Computed values

amorphous InGaZnO4 of low density (5.53 g/cm³), Ga atom (neighbours O at 1.83, 1.93, 2.10 and 2.13 Å; H at 1.63 Å; nearest metal Zn at 2.79 Å; 1.63 Å from the defect) at an O vacancy holding two H (charge 0; as two H on metals; the missing O was bonded to 2 In, 1 Ga and 1 Zn; nearest metals Ga at 1.7 Å, Zn at 2.1 Å, In at 2.5 Å, In at 2.8 Å and Ga at 2.9 Å) by r2SCAN meta-GGA (remark: not checked against measurements; a learned potential made the glass; with the core hole its sign may differ) -> initial-state Ga 1s core-level binding energy shift relative to the Ga average in the defect-free film 0.07 eV, initial-state chemical shift of the Ga 1s XPS binding energy from the same atom's defect-free value -0.25 eV
amorphous Ga-Zn oxide (Ga:Zn = 5:1), Ga atom (bonded to 4 O; 3.81 Å from the defect) at interstitial H (charge -1; as a hydroxyl; nearest metals Zn at 2.4 Å, Ga at 2.4 Å, Ga at 2.9 Å, Ga at 3.1 Å and Ga at 3.6 Å) by r2SCAN meta-GGA (remark: not checked against measurements; a learned potential made the glass; metals trap two of the electrons, and in HSE06 such forms are almost never as stable as charge +1; includes a lasting rearrangement of the glass; without the cell's charged background, about 0.2 eV higher per unit of positive charge; with the core hole its sign may differ) -> initial-state Ga 1s core-level binding energy shift relative to the Ga average in the defect-free film -0.46 eV, initial-state chemical shift of the Ga 1s XPS binding energy from the same atom's defect-free value -0.44 eV
Ga-Zn-O in the amorphous phase (Ga:Zn at. ratio 1:2), Ga atom (neighbours O at 1.82, 1.84, 1.87 and 1.88 Å; nearest metal Zn at 2.85 Å), defect-free, quenched sample 2 by r2SCAN meta-GGA (remark: not checked against measurements; a learned potential made the glass) -> initial-state Ga 1s core-level binding energy shift relative to the Ga average in the defect-free film -0.35 eV
amorphous In-Ga-Zn oxide (In:Ga:Zn = 3:1:2), Ga atom (bonded to 4 O; 3.85 Å from the defect) at an O vacancy holding one H (charge +1; as H on metal; the missing O was bonded to 3 In; nearest metals In at 2.1 Å, In at 2.2 Å, In at 2.6 Å, Zn at 3.3 Å and Zn at 3.5 Å) by r2SCAN meta-GGA (remark: not checked against measurements; a learned potential made the glass; without the cell's charged background, about 0.2 eV higher per unit of positive charge; with the core hole its sign may differ) -> initial-state Ga 1s core-level binding energy shift relative to the Ga average in the defect-free film 0.39 eV, initial-state chemical shift of the Ga 1s XPS binding energy from the same atom's defect-free value -0.02 eV
amorphous In-Ga-Zn oxide (In:Ga:Zn = 1:2:1), Ga atom (bonded to 4 O; 3.27 Å from the defect) at interstitial H (charge -1; as H on metal; nearest metals Zn at 1.6 Å, In at 1.9 Å, Ga at 2.8 Å, In at 2.9 Å and In at 2.9 Å) by r2SCAN meta-GGA (remark: not checked against measurements; a learned potential made the glass; usually not the lowest form at this charge; without the cell's charged background, about 0.2 eV higher per unit of positive charge; with the core hole its sign may differ) -> initial-state Ga 1s core-level binding energy shift relative to the Ga average in the defect-free film -0.46 eV, initial-state chemical shift of the Ga 1s XPS binding energy from the same atom's defect-free value -0.19 eV
amorphous-phase Ga2O3, Ga atom (with a share of the trapped electrons; neighbours O at 1.86, 1.88 and 1.92 Å; nearest metal Ga at 2.41 Å; 4.73 Å from the defect) at interstitial H (charge -1; as a hydroxyl; nearest metals Ga at 2.4 Å, Ga at 2.5 Å, Ga at 2.5 Å, Ga at 2.6 Å and Ga at 2.9 Å) by r2SCAN meta-GGA (remark: not checked against measurements; a learned potential made the glass; metals trap two of the electrons, and in HSE06 such forms are almost never as stable as charge +1; without the cell's charged background, about 0.2 eV higher per unit of positive charge; with the core hole its sign may differ) -> initial-state Ga 1s core-level binding energy shift relative to the Ga average in the defect-free film 0.03 eV, initial-state chemical shift of the Ga 1s XPS binding energy from the same atom's defect-free value -0.18 eV
amorphous multicomponent oxide with In, Ga and Zn cations in a mole ratio of 1:1:2, Ga atom (bonded to 4 O; to 5 O without the defect; 3.37 Å from the defect) at interstitial H (charge +1; as a hydroxyl; nearest metals Zn at 2.3 Å, Zn at 2.6 Å, Zn at 2.6 Å, In at 2.7 Å and In at 2.8 Å) by r2SCAN meta-GGA (remark: not checked against measurements; a learned potential made the glass; without the cell's charged background, about 0.2 eV higher per unit of positive charge; with the core hole its sign may differ) -> initial-state Ga 1s core-level binding energy shift relative to the Ga average in the defect-free film -0.04 eV, initial-state chemical shift of the Ga 1s XPS binding energy from the same atom's defect-free value 0.08 eV
In-Ga-O in the amorphous phase (In:Ga at. ratio 1:2), Ga atom (bonded to 5 O; 3.28 Å from the defect) at interstitial H (charge +1; as a hydroxyl; nearest metals Ga at 2.4 Å, Ga at 2.4 Å, Ga at 2.7 Å, Ga at 2.8 Å and Ga at 3.0 Å) by r2SCAN meta-GGA (remark: not checked against measurements; a learned potential made the glass; includes a lasting rearrangement of the glass; without the cell's charged background, about 0.2 eV higher per unit of positive charge; with the core hole its sign may differ) -> initial-state Ga 1s core-level binding energy shift relative to the Ga average in the defect-free film 0.25 eV, initial-state chemical shift of the Ga 1s XPS binding energy from the same atom's defect-free value 0.09 eV